Calculated properties

PET-OMAD-S (machine-learned potential) predicts that Al4 As1 N2 Sb1 (Pmm2, #25) (remark: doubtful: it relaxed to a cell whose proportions differ from the given one's by over 8%) has a formation energy from the elements of -0.48 eV atom⁻¹.
DFT-r2SCAN gives Hf3 O8 Sn1 (I4̄2m, #121) (+3.6% biaxial strain in (001), no Poisson relaxation) (remark: doubtful: the result may have an error that comes from the set-up or the analysis) a longest Hf bond length in the first coordination shell of 2.306 Å.
MACE-MPA-0 (machine-learned potential) predicts that A15 V₃Au (Pm3̄n, #223) (-1.2% equibiaxial strain in (001)) has a softest optical mode frequency at q = 0 (negative if unstable) of 69.30 1/cm.
DFT-r2SCAN gives Cu2 Ga1 Rh1 (P4/mmm, #123) a formation energy from the elements of -0.33 eV atom⁻¹.